r²SCAN gives Mn1 Pt6 Sc1 (space group P4/mmm) a shear modulus of 93 GPa and a Young's modulus of 246 GPa. r²SCAN gives rock-salt ThC (treated as non-magnetic) a shear modulus of 78.1 GPa and a Young's modulus of 198 GPa. r²SCAN predicts that Ni2 W1 (space group Immm) has a shear modulus of 113 GPa and a Young's modulus of 297 GPa. PBEsol gives Co1 Ge1 Mg1 (space group P4/nmm) a shear modulus of 50 GPa and a Young's modulus of 128 GPa. r²SCAN gives Pm2 Rh1 Si3 (space group P6/mmm) a shear modulus of 67 GPa and a Young's modulus of 166 GPa. r²SCAN predicts that Hf2 N1 Y1 (space group Cmmm) has a shear modulus of 67 GPa and a Young's modulus of 168 GPa. r²SCAN gives Al1 C4 Ti8 (space group I4/m) a shear modulus of 73 GPa and a Young's modulus of 190 GPa. r²SCAN predicts that Ge2 Ru2 Th1 (space group I4/mmm) has a shear modulus of 78 GPa and a Young's modulus of 202 GPa. r²SCAN gives κ-Co3AlC (space group Pm-3m) a shear modulus of 123 GPa and a Young's modulus of 311 GPa. r²SCAN gives Na1 Nb1 S2 (space group P6_3/mmc) a shear modulus of 55 GPa and a Young's modulus of 134 GPa. r²SCAN predicts that Ni1 Pd1 Sn2 (space group P-3m1) has a shear modulus of 44 GPa and a Young's modulus of 117 GPa. r²SCAN gives Si2BP (space group R3m) a shear modulus of 91 GPa and a Young's modulus of 214 GPa. r²SCAN predicts that Fe5 Mn1 (space group P4/mmm) has a shear modulus of 49 GPa and a Young's modulus of 133 GPa. r2SCAN+rVV10 gives Te2 Zr3 (space group I4/mmm) a shear modulus of 38 GPa and a Young's modulus of 92 GPa. r²SCAN gives beta-TeO3 a shear modulus of 116 GPa and a Young's modulus of 259 GPa. r²SCAN gives Dy1 Ir2 Ti2 (space group I4/mmm) a shear modulus of 35 GPa and a Young's modulus of 99 GPa. r2SCAN+rVV10 predicts that Sn3SbTe2 (space group Pnma) has a shear modulus of 25 GPa and a Young's modulus of 64 GPa. r²SCAN predicts that MnNi2 (space group P4/mmm) has a shear modulus of 97 GPa and a Young's modulus of 246 GPa. r²SCAN gives In4 O9 Sc2 (space group P-3c1) a shear modulus of 73 GPa and a Young's modulus of 192 GPa. r²SCAN gives Nb7 Zr1 (space group R-3m) a shear modulus of 19 GPa and a Young's modulus of 55 GPa. r2SCAN+D4 gives C18H14O2N4 (space group C2/c) a shear modulus of 6 GPa and a Young's modulus of 15 GPa. r²SCAN gives Al1 Au2 Zr1 (space group Pmmn) a shear modulus of 20 GPa and a Young's modulus of 57 GPa. r²SCAN gives C1 Nb1 Ti3 (space group C2/m) a shear modulus of 60 GPa and a Young's modulus of 160 GPa. r²SCAN predicts that CuSbTe (space group Pbcn) has a shear modulus of 24 GPa and a Young's modulus of 61.4 GPa.